Calculated properties

Ta2WMoP4 (tantalum tungsten molybdenum phosphide) (space group P3m1) / rSCAN (remark: doubtful: it includes the strain energy of another functional's geometry) / formation energy: -0.79 eV per atom
As2B5N3 (space group Imm2) / r²SCAN / formation energy: -0.27 eV per atom
ordered Zr0.5Hf0.5Se2 (space group P4/mmm) / PBEsol / formation energy: -1.00 eV per atom
LiLaVAs2 (lithium lanthanum vanadium arsenide) (space group Pmmm), moments aligned ferromagnetically / LDA / formation energy: -0.69 eV per atom
WCrO6 (space group Cmm2) / LAK (remark: doubtful: it includes the strain energy of another functional's geometry) / formation energy: -1.87 eV per atom
ordered Zr0.25Ti0.75Si2 (space group C222) / PBEsol / formation energy: -0.64 eV per atom
RhCo4Ni intermetallic (space group P3m1) / PBEsol / formation energy: 0.07 eV per atom
AlRe3 (space group Fm-3m) / LDA / formation energy: 0.02 eV per atom
AsCe2O2 (space group I4/mmm) / SCAN (remark: doubtful: it includes the strain energy of another functional's geometry) / formation energy: -3.01 eV per atom
CdGeO4Pb2 (space group I4mm) / rVV10 / formation energy: -1.09 eV per atom
Ta2Ga3 (space group P4/m) / PBE / formation energy: -0.14 eV per atom
LaY4P5 (lanthanum yttrium phosphide) (space group R-3m) / r²SCAN / formation energy: -1.87 eV per atom
As3CsHgO6 (space group R3) / r²SCAN / formation energy: -1.24 eV per atom
SnBi2S2Te2 (space group I-4m2) / rSCAN (remark: doubtful: it includes the strain energy of another functional's geometry) / formation energy: -0.16 eV per atom
Li2TaNbO6 (lithium tantalum niobium oxide) (space group C2) / r²SCAN+rVV10 / formation energy: -2.88 eV per atom
Ga5AlN6 (gallium aluminum nitride) (space group Cm) / revPBE+D3(BJ) (remark: doubtful: it includes the strain energy of another functional's geometry) / formation energy: -0.72 eV per atom